r2SCAN+SOC predicts that a neutral Ir vacancy (next to 4 Ir and 8 Nb) in Nb4Ir3Rh in Pmmm (32-atom cell) has an electronic density of states near the Fermi level (within about 0.4 eV) of 0.824 states/eV per atom. GGA-PBEsol gives Ba4ZrTa2RuO12 in R-3m an E_f of -2.88 eV/atom. r²SCAN predicts that Zn6S2Te3Se in P1 has an average electron effective mass of 0.14 m_0. r²SCAN gives Ir substituting for Ru in RuCoNi2Al4 in P4/mmm (1 in 4) an electronic density of states near the Fermi level (within about 0.4 eV) of 0.287 states/eV per atom, an electron spin polarization in an energy window around E_F of 11.71 %, a net μ_spin per cell of 4.834 μ_B and a highest spin moment of any atom of 1.040 μ_B. rVV10 gives a two-dimensional crystal of rhombohedral Cr1 Se8 V3 in R-3m, no. 166 (1 monolayer) an electronic density of states near the Fermi level (within about 0.2 eV) of 0.645 states/eV per atom, an electron spin polarization in an energy window around E_F of -41.87 % and a highest spin moment of any atom of 2.259 μ_B. r²SCAN predicts that a (10-10) film of Hf6CuTe2 (about 13 Å thick (on the ordered crystal's own axes), with Ti for the outermost Hf) (remark: doubtful: the cells may be in different spin or electronic states, so their differences needn't come from the stated change) has a work function Φ of 3.48 eV. PBEsol+D3 gives K2HgTe2 in C2/m (remark: doubtful: it includes the strain energy of another functional's geometry) an E_f of -0.65 eV/atom. DFT-LDA gives the neutral point defect P_i in rhombohedral As3 P1 S3 Y8 in R-3m, no. 166 (30-atom supercell, referenced to the pure elements) (remark: doubtful: it includes the strain energy of another functional's geometry) a formation enthalpy of -3.99 eV. GGA-PBEsol predicts that the (110) surface of Ta3Mo4Cr in P4/mmm (8.9 Å film) has an electronic density of states near the Fermi level (within about 0.2 eV) of 0.823 states/eV per atom. PET-OMAD-S (machine-learned potential) predicts that the (110) facet of tetragonal Ir5 Pt1 in P4/mmm, no. 123 (slab thickness = 5.8 Å) has a specific surface energy of 2.86 J/m². HSE gives Mg4CdHgSe6 in P1 a ρ_calc of 4.498 g/cm³, an average nearest-neighbour interatomic distance of 2.587 Å, a lattice constant a of 7.363 Å, a cell parameter along the b axis of 7.363 Å, a unit cell dimension c of 7.377 Å and a mean Cd–neighbor distance (4 nearest neighbors) of 2.660 Å. HSE predicts that the (110) surface of WAlO4 in C2/m (14.5 Å film) has a computed band gap of 2.00 eV. HSE predicts that TiPd2O6 in P-31m has a computed band gap of 2.18 eV. r2SCAN+rVV10 predicts that the point defect Ag_Ir in trigonal Bi2 Ir1 Mg6 in P31m, no. 157 (1 in every 6 substituted) (remark: doubtful) has an energy of substitution of 0.63 eV. HSE predicts that NaCoF3 in Cmcm has a net magnetic moment μ of 0.60 Bohr magnetons per atom. r²SCAN predicts that Cs6K4AgAuBi4 in C2/m has an average volume per atom of 43.6 Å3/atom.